Calculated properties

Formula	Space group	Theory	Remark	Calculated band gap [eV]
Ba5Pt	#51	r2SCAN	-	0.00
K2Tl3Cl5	#12	r²SCAN+rVV10	-	2.74
C7NBrF4	Pna21	HSE06	-	4.21
SrPS4	P-1	HSE06	-	3.07
CaSn3Te4	#139	HSE06	-	0.40
TaMo3B2C2	#38	r2SCAN	-	0.00
12H-Na2Ba6Cr2Ru2O17	-	r2SCAN	-	0.37
PtRhTe2	Amm2	r2SCAN	-	0.00
FeMoO4F	C2/c	r²SCAN+U	-	2.91
ScRuIrSn	#216	HSE06	-	0.00
BaH2At	#69	HSE06	-	3.69
Rb2U3Po6	#12	r²SCAN+rVV10	-	0.00
Cs2ScGaS4	#70	r²SCAN+rVV10	-	3.23
Ag2PbZrCl8	P-1	HSE06	-	3.16
Cr4SnGeN2	P-6m2	HSE06	-	0.00
Li3InSb2	#72	HSE06	-	0.00
K3Pu2O7	#139	HSE06	-	0.00
Sm2UO6	#71	HSE06	4f levels left out	3.11
Cs2DyNp3O12	#166	r2SCAN	4f levels left out	0.00
HgInGaTe4	#82	HSE06	-	1.42
C12H17N3O7	#2	HSE06	-	3.21
C6H4N2O7U	P212121	HSE06	-	4.24
AgPdPtO4	#74	HSE06	-	1.66
Ti2TaB	#63	r2SCAN	-	0.00